Simulation summary

Within r2SCAN, one B atom captured by the Rh monovacancy in rhodium aluminide (RhAl) [Pm-3m] (B coordinated by 8 Al and 6 Rh) is found to have a Bader charge on B of -1.53 e and a QTAIM atomic basin volume of B of 15.4 Å³.
Decohesion at a (111) layer of interstitial boron atoms in copper (Cu) [Fm-3m] (B in the uncleaved crystal, B areal density 4.52 nm⁻², i.e. 1 per 4 primitive 2D cells, uncharged cell, interlayer spacing 2.06 Å at the cut) was studied in r2SCAN, where its Bader charge on B equals -0.23 e, its nearest B–Cu separation equals 1.955 Å and its elongation along the sheet normal equals 0.38 Å.
Within r2SCAN, one B atom captured by the Ni monovacancy in trinickel silicide (Ni<sub>3</sub>Si) [Pm-3m] (B coordinated by 8 Ni and 4 Si) is found to have a Bader charge on B of -0.21 e and a QTAIM atomic basin volume of B of 8.3 Å³.
A B atom (in BCl2; bonded to 2 Cl, and to N of the surface) of the adsorbed product of the step N-H* + BCl3 → N-BCl2* + HCl on (0001)-oriented β-Si<sub>3</sub>N<sub>4</sub> with surface concentrations of 6.0 × 10¹⁴ NH<sub>2</sub>/cm² and 6.0 × 10¹⁴ NH/cm² (surface coverage 0.67 nm⁻²) was studied in r2SCAN on r2SCAN+rVV10 geometries (remark: the product may have lower forms), where its Bader effective charge of boron in the ground state equals 2.11 e.